Computed values

lutetium niobium oxide LuNb3O6 (P6_3/mcm); r2SCANh; computed band gap: 2.01 eV
half-Heusler LiAlGe; DFT-HSE06; computed band gap: 0.42 eV